DFT results

formula	case	functional	remark	bond length Si-F [Å]	bond length Si-O (to the surface) [Å]	height above the adsorbate-free surface's top heavy atom [Å]
p(2×1)-O/Mo(110) (0.5 ML, threefold hollow)	Si atom (in F3Si; bonded to 3 F, and to O of the surface) of reacted SiF4 (split into F3Si (on O) and F (on Mo)), coverage 0.89 per nm²	r2SCAN+rVV10	other products may be lower	1.56	1.63	1.9